DFT results

Formula  Space group  Case  Method  Remark  Result
TiNi7  Fm-3m  V substituting for Ti, 1 in 4  PBEsol+DMFT  -  max. long-lived d moment (PM state) 0.288 μ_B; largest unscreened (instantaneous) d-shell local moment 1.927 μ_B
hexagonal GaZnSr  P6_3/mmc  (11-20) surface plane, 4.5 Å film  HISS+SOC  doubtful  N(E) within ~0.2 eV of EF 0.758 states/eV per atom
tetragonal ZrYN2  P4/mmm  -  DFT-HSE06  -  N(E) within ~0.4 eV of EF 0.201 states/eV per atom
trigonal Co3Zr2Hf  P-3m1  -  DFT-PBEsol  doubtful: the cells may be in different spin or electronic states, so their differences needn't come from the stated change  largest single-site spin moment (m_max) 0.694 μ_B
orthorhombic CrLaS3  Pnma  (001) surface plane, 6.5 Å film  DFT-PBEsol  -  surface energy γ 0.89 J m-2
rhombohedral RbBS2  R-3c  (11-20) surface plane, 7.9 Å film  PET-OMAD-S (machine-learned potential)  -  surface energy γ 0.19 J m-2
orthorhombic Al4Pt2MoNb  Pmm2  V_{Mo}× center, 32-atom cell  DFT-PBEsol  -  N(E) within ~0.4 eV of EF 0.580 states/eV per atom
tetragonal Al3Co2Ir  P4/mmm  -  optB88-vdW  -  N(E) within ~0.4 eV of EF 0.375 states/eV per atom; spin polarization near EF 10.53 %; largest single-site spin moment (m_max) 0.157 μ_B